Computed values

When Ir2CsSb2(001) surface (I4/mmm) is calculated with DFT-r2SCAN, the surface formation energy is 0.28 J m-2. When TiCuLa3S7(10-11) surface (P63) is calculated with DFT-r2SCAN, the surface formation energy is 0.68 J m-2.